BEEF-vdW predicts that ZnPb<sub>3</sub>Se<sub>2</sub>Te<sub>2</sub> (space group R-3m, rhombohedral) (with the lattice vectors of Pb<sub>3</sub>CdSe<sub>2</sub>Te<sub>2</sub>) has a calculated band gap of 0.2 eV.